| formula | symmetry | theory | heat of formation [eV/atom] |
|---|---|---|---|
| Ca₂Pd₃Si | No. 166 | DFT (r2SCAN) | -0.8 |
| ordered Sn₀.₂₅Ge₀.₇₅I₂ | No. 166 | r2SCAN+rVV10 | -0.4 |
| Hf₂Pd₃Zn | No. 99 | DFT (r2SCAN) | -0.7 |
| Th(SeO3)2 | Pna21 | DFT (r2SCAN) | -2.0 |
| NiCo₂Nb₄Se₁₂ | No. 12 | r2SCAN+rVV10 | -0.8 |
| MoFe | No. 166 | DFT (r2SCAN) | 0.1 |
| SrAs2 | P21/c | r2SCAN+rVV10 | -0.9 |
| SrPu₂Se₄ | No. 63 | r2SCAN+rVV10 | -2.0 |